r2SCAN gives La2Bi (I4/mmm) a Curie Weiss temperature of 195 K.
r2SCAN gives WMnAl (I4mm, no. 107) (remark: With all its spins parallel, the crystal lies 54 meV per spin above this order in r2SCAN, which is far more than in the model. So its spins don't follow the model, and none of these values can be relied on) a Curie Weiss temperature of -114 K.
r2SCAN+U predicts that LiFeGe₂O₆ (C2/c, no. 15) has a Curie Weiss temperature of -68 K.
r2SCAN+U gives CuSeO₄·H₂O (P-1, no. 2) a Curie Weiss temperature of 6.2 K.